RPBE on rescaled r²SCAN geometries run on Cu (Fm-3m, no. 225), Mg_Cu–F_Cu defect pair, supercell, N_sites = 108 (remark: the same calculation in r2SCAN missed its lab check on indium's pairs in Cu and Ag) finished: binding energy (of the most stable configuration found, positive if they attract) = 0.714 eV